Computed values

m-HfO2(-111) surface, modified from bare by replacing O with 2 F (3.1 nm⁻²), recoil ejection of Hf from the surface, kick along the outward normal to the Hf atom, which has 4 Hf-O and 3 Hf-F bonds to the surface and lies 1.78 Å below the highest atom, 1.31 nm² cell at 0 K, one trajectory after a recoil of 23.71 eV, the departing fragment being the kicked atoms with any ligands that hung on them, less any that have broken away | r2SCAN molecular dynamics | rise of the departing fragment (at 10.21 fs): 0.51 Å | rise of the departing fragment (at 21.79 fs): 1.05 Å | rise of the departing fragment (at 34.71 fs): 1.58 Å | rise of the departing fragment (at 46.87 fs): 2.02 Å | rise of the departing fragment (at 63.83 fs): 2.53 Å | rise of the departing fragment (at 85.08 fs): 3.02 Å